Within GGA-PBEsol, Al4BSb5 [I-4, No. 82] (remark: doubtful) is found to have a mean electron mass of 0.32 electron masses.
AsNaSe2 [R-3m, No. 166] was studied in WC, where its mean electron mass equals 0.14 electron masses.
Ba2O6ScTa [P4/mmm, No. 123] was studied in TASK, where its mean electron mass equals 0.65 electron masses.
Within r²SCAN, Cs2KYNb2O8 [P3m1] is found to have a mean electron mass of 0.97 electron masses.
Within r²SCAN+D4, BrCs4H3 [Pmmm, No. 47] (remark: doubtful) is found to have a mean electron mass of 0.64 electron masses.
Within r²SCAN+D4+SOC, HgMgSeTe3Zn2 [Pm, No. 6] is found to have a mean electron mass of 0.12 electron masses.
Within HSE06, Br6K2RbSc [R3, No. 146] (remark: doubtful) is found to have a mean electron mass of 4.91 electron masses.
Within LAK, P2PbTe4 [R-3m, No. 166] (remark: doubtful) is found to have a mean electron mass of 0.16 electron masses.
Within LDA, KTlH2Cl4 [I422] is found to have a mean electron mass of 0.51 electron masses.
Within LDA, Ga2SeTe [Pm, No. 6] (remark: doubtful) is found to have a mean electron mass of 0.25 electron masses.
InLuO8P2 [I-4m2, No. 119] was studied in GGA-PBEsol, where its mean electron mass equals 0.48 electron masses.
Within r²SCAN, As4Ca2GeSn [I-4, No. 82] is found to have a mean electron mass of 1.37 electron masses.
Within rMS-RPBEl, Al2In2SSe3 [Cm, No. 8] (remark: doubtful) is found to have a mean electron mass of 0.51 electron masses.
InLaTe2 [Amm2, No. 38] was studied in r²SCAN, where its mean electron mass equals 0.14 electron masses.
Within r²SCAN, Al6BGaN8 [F-43m, No. 216] is found to have a mean electron mass of 0.43 electron masses.
Within r²SCAN+D3(BJ), NaN3 [I4/mcm] is found to have a mean electron mass of 0.97 electron masses.
Within GGA-PBEsol, Al2CO [R-3m] is found to have a mean electron mass of 0.28 electron masses.
CdMgSe7Zn5 [R3m, No. 160] was studied in r²SCAN, where its mean electron mass equals 0.13 electron masses.
Within MS2, BrCl5Sr3 [Amm2, No. 38] is found to have a mean electron mass of 0.62 electron masses.
Within GGA-PBEsol, Br6CaK2Pb [R3, No. 146] is found to have a mean electron mass of 0.76 electron masses.
Within HLE16, B4Ga3P7 [I-4m2, No. 119] is found to have a mean electron mass of 0.41 electron masses.
Cd2Pb2SSe3 [P3m1, No. 156] was studied in LDA, where its mean electron mass equals 0.26 electron masses.
CoH6Lu [R-3m, No. 166] was studied in WC, where its mean electron mass equals 0.64 electron masses.
Within mBEEF, BeCu2SiTe4 [I-42m, No. 121] is found to have a mean electron mass of 0.27 electron masses.